Computed values

At the DFT (r2SCAN) level, Pd at the symmetric [1$\bar{1}$00] tilt grain boundary with (11$\bar{2}$2) boundary plane in hcp Ru (substituted for the most compressed Ru atom, one solute atom per 0.95 nm² of grain boundary) (remark: this method missed its lab check) shows an energy change on moving the solute from a substitutional site in bulk Ru to the segregation site of -0.06 eV.